Crystal	System	Functional	Remark	Result
wurtzite AlN	Ca-for-Al substitution (Ca_{Al}), net spin 1 μB at charge 0 and 0 μB at charge -1	HISS	-	ΔQ (0/-1) 1.47 amu^½ Å; ΔR_max between charge states 0 and -1 0.14 Å
MoO2(CH3)Cl* → MoO2Cl* + CH3* on Mo(321)	-	harmonic transition-state theory on RPBE//rev-vdW-DF2	the barrier may be too low, as DFT didn't follow the whole path	base-10 logarithm of the forward reaction rate constant in s⁻¹ at 200 °C 10.1; base-10 logarithm of the forward reaction rate constant in s⁻¹ at 300 °C 10.6; base-10 logarithm of the forward reaction rate constant in s⁻¹ at 400 °C 10.9; log10 of the reverse rate constant in s⁻¹ at 300 °C, per site at unit coverages 3.4
Pt(001)/P4mm-PbTiO3(001)/Pt(001) junction in short circuit	17 cation planes thick, ending in PbO, fcc Pt strained to fit the film, abrupt single-domain model, with Ca in place of all the outermost cations at its top interface, polarized toward the top interface	TASK on r²SCAN+rVV10 geometries	not checked against measurements; carriers spilled into the film in r2SCAN+rVV10, so barriers and fields reflect a pinned band edge, not the interface	top-interface CBO shift from the stoichiometric-interface value -1.46 eV
barium-doped HfO2 in the polar Pca2_1 phase, Ba on 3.12% of cation sites with compensating V_O on 1.56% of O sites	clamped to the polar phase's (001) plane at -3% biaxial strain, in its own lowest orientation, one quasi-random Hf31BaO63 cell	DFT (r2SCAN)	not checked against measurements	ΔE relative to the polar Pca2_1 film -60.6 meV per formula unit